Calculated properties

slab of Si₀.₅Ge₀.₅(100) with OH and H bonded to the Si and Ge atoms of each dimer, respectively, on alternating sides of the row, etch step (*Ge)2(*GeH)Si(OH) + HF(g) + HF(g) → (*Ge)2(*GeH)SiF + HF(g) + H2O(g) (HF replacing OH, with a second HF as the proton's relay), at the silicon atom that originally has one 1.66 Å Si-O bond and 2.39, 2.39 and 2.46 Å Si-Ge bonds, losing the 1.66 Å bond, 1.22 nm² per cell / RPBE//r²SCAN+rVV10 (remark: not checked against measurements; one random arrangement of the alloy) / coadsorption energy E_coads of both reactant molecules (negative = bound) -0.71 eV / overall reaction energy (isolated reactants to isolated products) -0.43 eV / ΔE_rxn from isolated reactants to adsorbed products (before desorption) -0.59 eV / ΔE_des for removal of both gas-phase products 0.15 eV
gas-phase dissociative electron attachment e⁻ + W(NtBu)(NMe2) → W(NMe2)⁻ + NtBu / PBE0-D3(BJ)//ωB97X-D3(BJ) (remark: not checked against measurements; a ground state's spin is unsure) / E_th (thermochemical, 0 K) 4.94 eV
bare Cu(111), RuO4 adsorbed on a full inhibitor layer of (dimethylamino)dimethyl(octyl)silane (bound by SiMe2(nOct)(NMe2) → SiC12H28N* + ½ H2; 1.3 per nm²), 1.48 nm² cell / rev-vdW-DF2//r²SCAN+rVV10 (remark: not checked against measurements) / non-dissociative adsorption energy (negative if bound) -2.89 eV
amorphous phase of InGaZnO₄ (270 K/ps quench), H atom (neighbours Ga at 1.79 Å (which has 5 O), In at 1.97 Å (5 O); nearest O at 2.45 and 2.56 Å) at an O vacancy holding one H (charge 0; as H on metal; the missing O was bonded to 2 In and 1 Ga; nearest metals In at 2.0 Å, Zn at 2.2 Å, Zn at 2.6 Å, Zn at 2.7 Å and Ga at 2.9 Å) / HSE06 on r²SCAN geometries (remark: not checked against measurements; a learned potential made the glass; it may ionize in a larger cell) / isotropic hyperfine constant A_iso of ¹H 26.6 MHz / ¹H A-tensor principal value (smallest by absolute value) 24.7 MHz / intermediate-magnitude principal value of the ¹H hyperfine tensor 25.8 MHz / largest-magnitude eigenvalue of the ¹H hyperfine matrix 29.2 MHz
single H atom adsorbed on the bcc Mo(100) surface in each periodic cell, cell cross-section parallel to the surface: 159 Å² / r²SCAN (remark: not checked against measurements; the bare face reconstructs in this cell) / fraction of reflected electrons with conserved in-plane wavevector 0.79 / share of reflected electrons that change band 0.39
HgHf₂ [I4/mmm, tetragonal], r²SCAN geometry / r²SCAN + spin-orbit coupling (remark: the lattice has imaginary phonons at 295 K in one or more functionals) / product of bulk resistivity and electron mean free path for current along a, with constant mean free path 12.5 ×10⁻¹⁶ Ω m² / resistivity–mean free path product for transport along c, constant-λ approximation 28.0 ×10⁻¹⁶ Ω m² / ρ·λ (constant-MFP model, with ρ taken as 3/Tr σ) 15.3 ×10⁻¹⁶ Ω m²
sinoite (Si₂N₂O), Al_{Si} center, spin-1/2 center with charge 0 and roughly C1 symmetry / r²SCAN on HSE06 geometries / total aluminum spin population -0.01 electrons / total nitrogen spin population 0.92 electrons / total oxygen spin population 0.10 electrons / total silicon spin population -0.01 electrons
O + Ca system (two neutral atoms in free space), lowest state found, impact parameter b = 0, vs. E_cm / scalar-relativistic CCSD(T) (remark: not checked against measurements) / apsis of the collision at 3000 eV 0.2175 Å